Relaxed structures from a DFT study of these cases:
- cleavage on the (210) plane of LiF (Fm-3m)
- the (210) surface of LiF (Fm-3m); cut between atomic planes 0.89 Å apart, with Li and F outermost on both sides

They can include metastable forms, forms that only their symmetry keeps from distorting, and reference structures, such as a clean host or a free molecule. Many lattices were held, and may come from another functional. Learned potentials proposed many of the starting structures, and made any amorphous part.

A slab (18 F and 18 Li atoms), relaxed in r2SCAN with the first 8 atoms held:
36
Lattice="3.9894 0 0 1.9947 4.4603 0 0 0 27.7" pbc="T T F"
Li 1.995 0.892 12.494
F 3.989 0.892 12.494
F 1.995 2.676 13.387
Li 3.989 2.676 13.387
Li 0 0 14.279
F 1.995 0 14.279
Li 1.995 1.784 15.171
F 3.989 1.784 15.171
F 3.999 1.921 6.249
Li 2.001 1.952 6.354
F 2.008 3.579 7.203
Li 4.004 3.513 7.252
Li 4.004 0.888 7.923
F 2.005 0.882 7.964
Li 2.003 2.687 8.964
F 3.996 2.668 8.962
F 0.005 0.004 9.827
Li 2.001 0.005 9.835
F 1.997 1.78 10.711
Li 3.985 1.778 10.706
Li 1.992 3.574 11.612
F 3.992 3.568 11.61
F 1.998 3.57 16.059
Li 3.995 3.566 16.064
F 1.998 0.898 16.959
Li 3.994 0.9 16.956
Li 2.003 2.672 17.843
F 3.995 2.674 17.845
F 0.006 0.011 18.711
Li 3.992 4.452 18.706
F 1.999 1.797 19.709
Li 3.993 1.789 19.752
Li 1.994 3.623 20.423
F 3.991 3.558 20.468
Li 1.998 0.723 21.315
F 3.991 0.757 21.422

A slab (36 F and 36 Li atoms), relaxed in r2SCAN with the first 16 atoms held:
72
Lattice="3.9894 0 0 0 8.9206 0 0 0 27.7" pbc="T T F"
F 0 0.892 12.494
Li 1.995 0.892 12.494
Li 0 5.352 12.494
F 1.995 5.352 12.494
Li 0 2.676 13.387
F 1.995 2.676 13.387
F 0 7.137 13.387
Li 1.995 7.137 13.387
Li 0 0 14.279
F 1.995 0 14.279
F 0 4.46 14.279
Li 1.995 4.46 14.279
F 0 1.784 15.171
Li 1.995 1.784 15.171
Li 0 6.244 15.171
F 1.995 6.244 15.171
F 0 1.916 6.225
F 1.995 6.376 6.225
Li 1.995 1.951 6.33
Li 0 6.411 6.33
Li 0 3.51 7.224
F 1.995 3.575 7.179
F 0 8.035 7.179
Li 1.995 7.97 7.224
Li 0 0.88 7.894
F 1.995 0.877 7.939
F 0 5.337 7.939
Li 1.995 5.341 7.894
F 0 2.664 8.939
Li 1.995 2.683 8.942
Li 0 7.143 8.942
F 1.995 7.124 8.939
F 0 0.001 9.81
Li 1.995 0.004 9.807
Li 0 4.464 9.807
F 1.995 4.461 9.81
Li 0 1.776 10.7
F 1.995 1.777 10.698
F 0 6.238 10.698
Li 1.995 6.236 10.7
F 0 3.567 11.6
Li 1.995 3.567 11.598
Li 0 8.027 11.598
F 1.995 8.027 11.6
Li 0 3.57 16.067
F 1.995 3.57 16.065
F 0 8.03 16.065
Li 1.995 8.03 16.067
Li 0 0.9 16.966
F 1.995 0.899 16.967
F 0 5.359 16.967
Li 1.995 5.361 16.966
F 0 2.676 17.855
Li 1.995 2.672 17.858
Li 0 7.132 17.858
F 1.995 7.136 17.855
F 0 0.013 18.726
Li 0 4.454 18.723
F 1.995 4.473 18.726
Li 1.995 8.914 18.723
F 1.995 1.799 19.726
F 0 6.259 19.726
Li 0 1.796 19.771
Li 1.995 6.256 19.771
Li 1.995 3.626 20.441
Li 0 8.087 20.441
F 0 3.562 20.486
F 1.995 8.022 20.486
Li 1.995 0.725 21.335
Li 0 5.186 21.335
F 0 0.76 21.441
F 1.995 5.221 21.441

A slab (36 F and 36 Li atoms), relaxed in r2SCAN with the first 16 atoms held:
72
Lattice="3.9894 0 0 0 8.9206 0 0 0 27.7" pbc="T T F"
F 0 0.892 12.494
Li 1.995 0.892 12.494
Li 0 5.352 12.494
F 1.995 5.352 12.494
Li 0 2.676 13.386
F 1.995 2.676 13.386
F 0 7.136 13.386
Li 1.995 7.136 13.386
Li 0 0 14.278
F 1.995 0 14.278
F 0 4.46 14.278
Li 1.995 4.46 14.278
F 0 1.784 15.17
Li 1.995 1.784 15.17
Li 0 6.244 15.17
F 1.995 6.244 15.17
F 0 4.631 5.405
Li 1.995 4.666 5.511
Li 0 6.331 6.323
F 1.995 6.376 6.279
F 1.995 3.681 7.11
Li 0 3.756 7.112
Li 1.995 8.045 7.217
F 0 8.069 7.16
F 1.995 0.854 8.037
Li 0 0.815 8.094
F 0 5.414 8.077
Li 1.995 5.401 8.077
F 0 2.663 8.795
Li 1.995 2.653 8.765
F 1.995 7.15 8.968
Li 0 7.155 8.961
F 0 0.005 9.845
Li 1.995 0.015 9.832
Li 0 4.461 9.811
F 1.995 4.458 9.809
Li 0 1.798 10.694
F 1.995 1.79 10.689
F 0 6.249 10.728
Li 1.995 6.25 10.727
F 0 3.562 11.581
Li 1.995 3.557 11.579
Li 0 8.036 11.618
F 1.995 8.034 11.615
Li 0 3.561 16.046
F 1.995 3.563 16.05
F 0 8.035 16.084
Li 1.995 8.04 16.086
F 0 5.348 16.937
Li 1.995 5.347 16.938
Li 0 0.878 16.971
F 1.995 0.886 16.975
F 0 2.671 17.82
Li 1.995 2.661 17.833
Li 0 7.136 17.853
F 1.995 7.139 17.856
Li 0 4.442 18.704
F 1.995 4.447 18.697
F 0 0.013 18.87
Li 1.995 0.023 18.899
F 1.995 1.822 19.628
Li 0 1.861 19.57
F 0 6.183 19.588
Li 1.995 6.196 19.588
Li 1.995 3.552 20.447
F 0 3.528 20.505
Li 0 7.841 20.553
F 1.995 7.916 20.554
Li 0 5.266 21.342
F 1.995 5.221 21.386
Li 1.995 6.931 22.153
F 0 6.966 22.26

A slab (36 F and 36 Li atoms), relaxed in r2SCAN with the first 16 atoms held:
72
Lattice="3.9894 0 0 0 8.9206 0 0 0 29.4" pbc="T T F"
Li 0 2.676 13.386
F 1.995 2.676 13.386
F 0 7.136 13.386
Li 1.995 7.136 13.386
Li 0 0 14.278
F 1.995 0 14.278
F 0 4.46 14.278
Li 1.995 4.46 14.278
F 0 1.784 15.17
Li 1.995 1.784 15.17
Li 0 6.244 15.17
F 1.995 6.244 15.17
Li 0 3.568 16.062
F 1.995 3.568 16.062
F 0 8.029 16.062
Li 1.995 8.029 16.062
F 1.995 6.413 6.297
Li 0 6.453 6.401
Li 1.995 8.115 7.211
F 0 8.161 7.169
F 0 5.464 7.999
Li 1.995 5.532 8.003
Li 0 0.908 8.118
F 1.995 0.931 8.053
F 0 2.638 8.934
Li 1.995 2.595 8.994
Li 0 7.182 8.967
F 1.995 7.192 8.966
Li 0 4.439 9.665
F 1.995 4.445 9.688
F 0 0.01 9.862
Li 1.995 0.011 9.853
Li 0 1.799 10.727
F 1.995 1.785 10.739
F 0 6.239 10.701
Li 1.995 6.24 10.706
F 0 3.575 11.582
Li 1.995 3.579 11.586
Li 0 8.03 11.62
F 1.995 8.026 11.619
F 0 0.895 12.508
Li 1.995 0.887 12.511
Li 0 5.339 12.476
F 1.995 5.345 12.473
F 0 5.349 16.941
Li 1.995 5.357 16.937
Li 0 0.905 16.973
F 1.995 0.9 16.976
Li 0 7.135 17.829
F 1.995 7.139 17.83
F 0 2.67 17.867
Li 1.995 2.666 17.863
F 0 0.005 18.748
Li 1.995 0.004 18.743
Li 0 4.446 18.721
F 1.995 4.46 18.71
F 0 6.235 19.587
Li 1.995 6.233 19.596
Li 0 1.806 19.784
F 1.995 1.8 19.761
F 0 3.607 20.515
Li 1.995 3.649 20.455
Li 0 7.983 20.482
F 1.995 7.973 20.483
Li 0 5.336 21.331
Li 1.995 0.713 21.446
F 0 0.78 21.45
F 1.995 5.313 21.396
Li 1.995 7.05 22.237
F 0 7.004 22.28
Li 0 8.712 23.048
F 1.995 8.752 23.152
